Simulation summary

When Na$_4$O(OH)$_2$ in I4/mmm, no. 139 is calculated with r²SCAN+rVV10, the average volume per atom is 13 Å³ per atom.

When BaBON in R-3c, no. 167 is calculated with HSE06, the average volume per atom is 15 Å³ per atom.

We ran HSE06 on CaAlSnN$_3$ in Cm, no. 8 and found that its average volume per atom is 14 Å³ per atom.

We ran r²SCAN+rVV10 on LiZnAsS$_4$ in I-4, no. 82 and found that its average volume per atom is 22 Å³ per atom.

We ran r²SCAN+rVV10 on Sc5Ag2Sb in I4/mcm and found that its average volume per atom is 22 Å³ per atom.

When CrTiN2 in I41/amd is calculated with revTPSS, the average volume per atom is 9 Å³ per atom.

We ran r2SCAN on NbRuGe in Pnma, no. 62 and found that its average volume per atom is 15 Å³ per atom.

When (NH4)6Tl3Mg8RuF27 in R-3 is calculated with HSE06, the average volume per atom is 9 Å³ per atom.